Calculations on LaIrSi (P213) with r²SCAN yield a bulk modulus B_0 of 118 GPa.
Calculations on SrO (P6₃/mmc) with HSE06 yield a calculated bandgap of 4.00 eV. Experimentally, SrO (Fm-3m) has a band gap of 5.8 eV.
With r²SCAN, we obtain for YNb₂O₆ (Pmc2₁) (remark: the magnetic order is undecided) a maximum local moment m_max of 0.24 μB, a spontaneous magnetization of 0.10 T, a magnitude of the spin polarisation P at the Fermi energy of 90 % and an energetic preference for ferromagnetism over the lowest-lying alternative ordering of 0.0 meV per magnetic atom.
With r²SCAN, we obtain for Sc₆MoO₁₂ (R-3) a mean atomic volume of 11.3 Å3/atom.
Calculations on HgCrO₄(11-2) (C2/c) (on: cation) with r2SCAN+U yield an E_ads(H₂O) on a metal or metalloid ion of -0.64 eV, an E_ads(NH₃) on a metal or metalloid ion of -0.88 eV and a relative energy of adsorption ΔE_ad(H₂O) − ΔE_ad(NH₃) at a surface metal or metalloid ion of 0.24 eV.
Calculations on LaNdO₃ (R3c) with HSE06 (remark: 4f levels left out) yield a calculated minimum vertical gap between the valence and conduction bands of 5.58 eV and a calculated band gap in the presence of spin-orbit coupling of 5.19 eV.
Calculations on Sc₂WO₆ (P-31m) with r²SCAN yield a bulk modulus B_0 of 221 GPa.
With r²SCAN, we obtain for the (110) surface of Ta4MoFe (P4/mmm) a CH₄ adsorption energy ΔE_ads in the molecular state from r2SCAN of -0.11 eV.
Calculations on VSeS (R3m) with r²SCAN yield a mean atomic volume of 19.6 Å3/atom.
Calculations on Nb2MnFe2Si (Cmcm) with r²SCAN yield a net spin moment of 0.00 Bohr magnetons per atom.
With r²SCAN, we obtain for CsSr2LaRu8As8 (P4/mmm) a bulk modulus B_0 of 74 GPa.
With r2SCAN+rVV10, we obtain for As₂SeS₂ (C2/m) a mean atomic volume of 22.8 Å3/atom.